First-principles data

compound & symmetry & case & method & remark & result & measured \\
\hline
La3CuGeSe7 & P63 & neutral Cu interstitial, 24-atom cell & PBE & - & largest shift of a host atom 0.333 Å & - \\
Mg$_3$O$_2$Se & P-3m1 & (11-20) facet, thickness t = 8.3 Å & SevenNet-l3i5 (machine-learned potential) & - & surface energy 0.40 J/m² & - \\
Hf$_4$CN$_2$ & I4/mmm & neutral hafnium monovacancy ($\mathrm{V_{Hf}}$) (5-fold site), pure-element reservoirs, 35-atom supercell & r²SCAN & - & formation energy 3.88 eV & - \\
InAl5P6 & P3m1 & neutral Al vacancy (site 1 of 5), 48-atom cell & r²SCAN & doubtful: the moment doesn't fit the electron count, so bands are partly filled on this k-mesh & net spin moment of the cell 1.445 μB; largest spin moment on one atom 0.231 μB & - \\
wolframite-type ScTaO$_4$ & - & - & PBEsol & - & formation energy -3.38 eV per atom & - \\
Cd$_3$GeS$_4$ & R3m & - & MACE-MPA-0 (machine-learned potential) & - & shear modulus (Hill average) 19.94 GPa; Young's modulus (Hill average) 53.25 GPa; elastic constant C11 85.84 GPa; elastic constant C12 43.43 GPa; elastic constant C13 37.84 GPa; elastic constant C33 76.59 GPa & - \\
PbSnO$_2$ & I-4m2 & ultrathin sheet, 2-layer & r2SCAN+rVV10 & - & cleavage energy 0.47 J/m² & - \\
galena (PbS) & - & - & LDA & - & lattice constant a 5.852 Å; density 7.932 g/cm³; mean distance to the nearest neighbour 2.926 Å; shortest distance between two atoms 2.926 Å & a = 5.92 Å (galena), density = 7.5 g/cm³ (cubic) \\
LaCuSbO & P4/nmm & (100) facet, thickness t = 8.2 Å & revPBE & - & calculated band gap 0.00 eV & - \\
ScBAl$_2$N$_4$ & P-42m & - & PBEsol & - & volume 10.0 Å³ per atom & - \\
NbWSi$_4$ & Cmmm & (100) facet, thickness t = 4.6 Å & PBEsol & - & surface energy 2.28 J/m² & - \\
Si2N2O & Cmc21 & (110) surface, 4.7 Å film & PBEsol & - & electron affinity 3.43 eV & - \\
Sr3HfTi2O9 & Cmmm & Bi substituting for Ti, 1 in 4 & PBEsol & - & calculated widest gap near the Fermi level 1.196 eV; calculated gap between filled and empty levels 0.024 eV & - \\
Sn2Si3C4Ge & Cm & N substituting for C (site 4 of 4), 1 in 12 & PBEsol & - & density of states within about 0.4 eV of the Fermi level 0.169 states/eV per atom & - \\
HfTa$_2$Si$_6$ & - & (001) surface slab, thickness ≈ 13 Å, indexed as {0001} in the underlying hexagonal cell & PBEsol & - & lattice constant a 4.826 Å; lattice constant b 8.308 Å; mean distance to the nearest neighbour 2.578 Å; height between the outermost atoms 11.21 Å & - \\
LaMn2Ge2 & I4/mmm & (101) surface, 3.8 Å film & PBE & - & calculated band gap 0.00 eV & - \\
B4 ZnO & - & (10-10) facet, thickness t = 8.5 Å & LDA & - & calculated band gap 1.03 eV & bulk ZnO (P63mc): band gap = 3.2 eV (300 K) \\
BN & Fmm2 & ultrathin sheet, 2-layer & rev-vdW-DF2 & - & electron affinity 1.83 eV & BN (cubic, F-43m): electron affinity = -0.3 eV \\
wurtzite AlAs & P63mc & Si substituting for Al, 1 in 24 & PET-OMat-S (machine-learned potential) & - & substitution energy 1.30 eV & - \\
ZrSiC$_2$ & Pmc2$_1$ & (010) facet, thickness t = 12.5 Å & PBE & - & mean distance to the nearest neighbour 1.961 Å; distance between the film's outermost nuclei 10.23 Å; shortest distance between two atoms 1.879 Å & - \\
ordered W$_{0.5}$Mo$_{0.5}$SSe & Pm & ultrathin sheet, 2-layer & LDA & - & hole mass (harmonic mean over directions) 1.206 m_e & - \\
NiZnGa$_2$ & P-3m1 & (10-10) facet, thickness t = 10.0 Å & PBEsol & - & mean distance to the nearest neighbour 2.358 Å; distance between the film's outermost nuclei 7.838 Å; shortest distance between two atoms 2.299 Å & - \\
Nb$_2$Ti$_2$CN$_3$ & I4/mmm & - & MACE-MPA-0 (machine-learned potential) & - & shear modulus (Hill average) 149.5 GPa; Young's modulus (Hill average) 381.1 GPa; highest zone-centre vibration of the computed cell 643.0 cm⁻¹; energy of mixing from NbTiN2 and NbTiC2 in the P4/mmm structure -18.75 meV/atom; Poisson's ratio (Hill average) 0.274; longitudinal speed of sound in a polycrystal 8.422 km/s & - \\
CsH2PO4 & P21/m & Si substituting for P, 1 in 4 & revPBE+D3 & - & net spin moment of the cell 1 μB; largest spin moment on one atom 0.106 μB & - \\